Ca2ZrPt7P3 (I-4m2) by DFT (r2SCAN) -> E_f -1.12 eV per atom
Sc5Ru6Si (Immm) by DFT (r2SCAN) -> E_f -0.60 eV per atom
LaCrTaO6 (P-31c) by r2SCAN+U -> E_f -3.04 eV per atom
Rb4SeS (R-3m) by r2SCAN+rVV10 -> E_f -1.24 eV per atom
CsRbCl2F8 (I-4) by DFT (r2SCAN) -> E_f -1.53 eV per atom
LaRhZn (Pnma) by DFT (r2SCAN) -> E_f -0.70 eV per atom
BiCuHfS4 (Imma) by DFT (r2SCAN) -> E_f -0.96 eV per atom
NiCu3Al6 (P3m1) by DFT (r2SCAN) -> E_f -0.33 eV per atom
HfTi3Rh6 (P21/m) by DFT (r2SCAN) -> E_f -0.85 eV per atom
AuGaTe2 (P1) by r2SCAN+rVV10 -> E_f -0.17 eV per atom
Sr2CaZn9 (R-3m) by DFT (r2SCAN) -> E_f -0.20 eV per atom
C10H5FO3 (P-1) by r2SCAN+rVV10 -> E_f -0.34 eV per atom
Hf2ZrNbO (P4/mmm) by DFT (r2SCAN) -> E_f -1.10 eV per atom
Ba2YbIrO6 (Fm-3m) by DFT (r2SCAN) -> E_f -2.54 eV per atom
TlPbIrO4 (Imma) by DFT (r2SCAN) -> E_f -0.93 eV per atom
Ba4CaLa3Te8 (R-3m) by r2SCAN+rVV10 -> E_f -1.96 eV per atom
Rb3AlP2 (Ibam) by r2SCAN+rVV10 -> E_f -0.60 eV per atom
CuCo4GaSe8 (F-43m) by DFT (r2SCAN) -> E_f -0.41 eV per atom
Ni2CoSe4 (P-1) by DFT (r2SCAN) -> E_f -0.30 eV per atom
Hf3CoCu2Al3 (P-62m) by DFT (r2SCAN) -> E_f -0.48 eV per atom
Li6HgI8 (Fm-3m) by r2SCAN+rVV10 -> E_f -1.15 eV per atom
Ca3Pt8Ga (R3m) by DFT (r2SCAN) -> E_f -0.85 eV per atom
FeAl3Si2 (I4cm) by DFT (r2SCAN) -> E_f -0.13 eV per atom
Bi5Sb2O12 (C2/m) by DFT (r2SCAN) -> E_f -1.29 eV per atom
Y3Sc2Ge3 (P63/mcm) by DFT (r2SCAN) -> E_f -0.92 eV per atom
NaInUCl6 (P-31c) by r2SCAN+U -> E_f -1.85 eV per atom
potassium hexaiodotellurate (P21/c) by r2SCAN+rVV10 -> E_f -0.86 eV per atom
Na2ThBr6 (Pnnm) by r2SCAN+rVV10 -> E_f -1.88 eV per atom
C14H10F6N6 (C2/c) by r2SCAN+rVV10 -> E_f -0.38 eV per atom
Cs2TlRh3F12 (R-3m) by DFT (r2SCAN) -> E_f -2.15 eV per atom
ScZrMnNi3 (R3m) by DFT (r2SCAN) -> E_f -0.40 eV per atom
Tl2H2Se (C2/m) by r2SCAN+rVV10 -> E_f -0.19 eV per atom